compound, symmetry, case, theory, remark, result
gas-phase dissociation AlMe(SMe)⁻ → Al(SMe)⁻ + CH3, -, -, ωB97M-V//ωB97X-D3(BJ), not checked against measurements, D(0 K) 2.87 eV
pristine (0001) facet of α-phase Al₂O₃, -, "I atom (in HfI3; bonded to Hf, and to Al of the surface; one of 3 alike) of reacted HfI4 (split into HfI3 (on Al and O) and I (on Al)), coverage 0.73 per nm²", HSE06 ΔSCF on r2SCAN+rVV10 geometries, not checked against measurements; other products may be lower, I 3d5/2 binding energy shift relative to I bonded to Hf in gas-phase HfI₄ -0.63 eV
"amorphous multicomponent oxide with In, Ga and Zn cations in a mole ratio of 2:1:3", -, "In atom (bonded to 6 O; 3.95 Å from the defect) at an O vacancy (charge 0; the missing O was bonded to 2 In, 1 Ga and 1 Zn; nearest metals Ga at 1.7 Å, In at 2.1 Å, In at 2.4 Å, Zn at 2.7 Å and Zn at 2.9 Å)", r2SCAN meta-GGA, not checked against measurements; a learned potential made the glass; it may ionize in a larger cell; with the core hole its sign may differ, "In 1s binding energy shift in the initial-state approximation, relative to the In mean in the pristine film 0.23 eV; initial-state In 1s core-level binding energy shift relative to the same atom in the defect-free structure 0.06 eV"
interstitial As at the Σ7 (321)[-111] symmetric tilt grain boundary in diamond-cubic Si, -, "most stable site, charge 0, one solute atom per 1.66 nm²", r2SCAN meta-GGA, -, nearest Si neighbour distance from the As solute 2.31 Å; Hirshfeld magnetic moment of the arsenic solute 0.02 μB; Voronoi volume of the As solute 22.1 Å³
bare a-InGaZnO₄ surface, -, "surface Ga atom (bonded to H and 3 O; 1.9 Å below the adsorbate-free surface's top heavy atom) beside reacted SiH(NMe2)3 (split into C6H18N3Si (on O and Zn) and H (on Ga)), coverage 0.86 per nm²", HSE06 ΔSCF on r2SCAN+rVV10 geometries, "its lab check passed, but had no case like this; one small patch, and a learned potential made the glass; other products may be lower", EB(Ga 2p3/2) − EB(substrate Ga 2p3/2) -0.22 eV
aqueous oxidation of the Si-Si bond of SiH3-SiH3 (a cluster model of silicon) by H2O2 with HCl, -, "3 further explicit waters, etchant at 1 mol/L, its parts already together, one-step oxidation", DLPNO-CCSD(T)/CBS//B3LYP-D4 plus ωB97M-V/SMD solvation, this method missed its lab check, Gibbs free energy of activation ΔG‡ at 25 °C for the greatest climb from the reactants or any previously reached minimum 134.0 kJ mol⁻¹; log10 of the pseudo-first-order Eyring rate constant per bond in s⁻¹ at 25 °C and 1 mol/L preassociated etchant -10.7
Ru, P63/mmc, under a constant hydrostatic pressure of 8 GPa, r2SCAN meta-GGA, -, unit-cell parameter a 2.683 Å; c-axis lattice parameter 4.232 Å
the gas-phase dissociation RuCl(NH2) → Ru(NH2) + Cl, -, -, ωB97M-V//ωB97X-D3(BJ), not checked against measurements, bond dissociation energy (BDE) at 0 K 4.04 eV
layer of O adatoms on the (110) surface of RhAl with mixed Al-Rh termination, -, 1.01 nm² cell, r2SCAN+rVV10//rev-vdW-DF2, "not checked against measurements; the surface itself rearranges; at best metastable in rev-vdW-DF2; lies above a mixture of thinner and denser layers in rev-vdW-DF2; may be far too high, as forms that rebuild the surface were set aside", "mean formation energy per adsorbate at 13.8 per nm², against O₂(g) -2.68 eV"
"ZrO₂:(Gd,Nb) in the polar Pca2₁ phase, on 6.25% and 6.25% of cation sites respectively", -, "stress-free, one quasi-random Zr28Gd2Nb2O64 cell, single domain, axis 1 the long one and 3 along the polarization as counted from fluorite", r2SCAN meta-GGA, not checked against measurements, "d33 -2.2 pm/V; d31 -5.2 pm/V; d32 -3.0 pm/V; d15 -4.3 pm/V; d24 10.0 pm/V; effective thin-film piezoelectric constant d33,f, clamped in plane, along c -4.58 pm/V"
oxygen vacancy near the a-Al₂O₃/a-In₃GaZn₂O₈ interface, -, "5.1 Å into the amorphous Al2O3 from interface 2, total charge 0, reaction: the O vacancy + H2 → 2 H on its cations", RPBE, one path at one site in one model; not checked against measurements, forward energy barrier 0.97 eV; reverse activation energy 1.33 eV; reaction energy -0.35 eV
interstitial hydrogen in amorphous indium gallium zinc oxide (In:Ga:Zn = 10:1:1), -, mean over sites, HISS, "a learned potential made the glass; not checked against measurements; some of its traps are shallow in r2SCAN, and may ionise in a larger cell", "total energy of the O–H configuration with two electrons trapped nearby minus that of the hydride, both at charge -1 -0.16 eV"